DFT results

Task: estimate the SevenNet-l3i5 (machine-learned potential) result for a neutral O vacancy in Ba2LaTaO6 (R-3) (30-atom cell, from the pure elements).
Answer: formation energy E_f 6.17 eV

Q: What does DFT (r2SCAN) give for a neutral Ge vacancy (site 1 of 3) in Sn5SiGe6 (P31m) (36-atom cell, from the pure elements)?
A: The formation energy E_f is 2.16 eV.

Q: What does PET-MAD-S 1.6 (machine-learned potential) give for a neutral Hf vacancy (site 1 of 3) in AlHf6SiC4 (P-6m2) (36-atom supercell, elemental reference states)?
A: The formation energy E_f is 4.71 eV.

Q: What does SevenNet-l3i5 (machine-learned potential) give for a neutral S antisite on the Se site in GaCuSSe (Cc) (+0.75% biaxial strain in the (001) plane ({001} in the parent tetragonal cell), 32-atom supercell, referenced to the pure elements)?
A: The formation energy E_f is -0.14 eV.

Task: estimate the RPBE result for a neutral Si vacancy in silicon carbide (SiC) (I-4m2) (biaxially strained by +1% in the (001) plane, supercell of 32 atoms, silicon-rich) (remark: doubtful: it includes the strain energy of another functional's geometry).
Answer: formation energy E_f 7.36 eV

Q: What does DFT (PBE) give for a neutral O vacancy (next to 2 Hf) in Hf3ZrO8 (I-42m) (24-atom cell, from the pure elements) (remark: doubtful)?
A: The formation energy E_f is 6.06 eV.

Task: estimate the DFT (PBE) result for a neutral Ga-on-As antisite (next to 1 Ga and 3 In) in CuPt-ordered InGaAs2 (R3m) (28-atom cell, from the pure elements) (remark: doubtful: it includes the strain energy of another functional's geometry).
Answer: formation energy E_f 1.84 eV

Task: estimate the DFT (PBEsol) result for a neutral Si vacancy (site 2 of 3) in SiSn (P3m1) (24-atom supercell, Si-rich conditions).
Answer: formation energy E_f 1.33 eV

Q: What does MACE-MPA-0 (machine-learned potential) give for a neutral Ta vacancy (next to 2 Ge, 3 Si and 6 Ta) in Ta10Ge3Si3 (Fmm2) (32-atom supercell, elemental reference states)?
A: The formation energy E_f is 2.65 eV.

Task: estimate the MACE-MPA-0 (machine-learned potential) result for a neutral Si vacancy (site 3 of 4) in SnGe7Si4 (P3m1) (48-atom supercell, elemental reference states).
Answer: formation energy E_f 1.48 eV

Task: estimate the SevenNet-0 (machine-learned potential) result for a neutral Ga vacancy in Al3GaO6 (R3) (40-atom supercell, elemental reference states).
Answer: formation energy E_f 8.11 eV

Q: What does PET-OMat-S (machine-learned potential) give for a neutral Fe-on-Ni antisite (next to 4 Co, 4 Fe and 4 Ni) in FeCo4Ni3 (P-4m2) (32-atom cell, from the pure elements)?
A: The formation energy E_f is 0.18 eV.